Simulation summary

Task: estimate the DFT (r2SCAN) result for a (110) film of ZrAuZn2 (about 9 Å thick, with Ag for the outermost Zn).
Answer: average DOS within approximately ±0.2 eV of the Fermi level 0.579 states/eV per atom

Task: estimate the DFT-PBEsol result for Co4 Cu3(11-20) surface (space group R-3m, rhombohedral) (6.2-Å-thick slab).
Answer: average DOS within approximately ±0.2 eV of the Fermi level 0.874 states/eV per atom, spin polarization near the Fermi level -57.95 % and largest on-site spin moment 1.851 μ_B

Q: What does DFT-PBEsol give for Co1 Ti4 Zn3(110) surface (space group P4/mmm, tetragonal) (4.3-Å-thick slab)?
A: The average DOS within approximately ±0.2 eV of the Fermi level is 0.961 states/eV per atom, the spin polarization near the Fermi level is -3.07 % and the largest on-site spin moment is 0.967 μ_B.

Task: estimate the vdW-DF-C09 result for Ir1 Ni1 Sn4(101) surface (space group P4/mmm, tetragonal) (3.6-Å-thick slab) (remark: doubtful).
Answer: average DOS within approximately ±0.2 eV of the Fermi level 0.674 states/eV per atom